[DFT-r2SCAN] NbCdI₄ in C2/m, No. 12 (remark: doubtful: it includes the strain energy of another functional's geometry): formation energy = -0.58 eV per atom